L10 MnRh (P4/mmm) / DFT (PBEsol) (remark: without LO-TO splitting) / highest optical phonon frequency at Γ 233 cm-1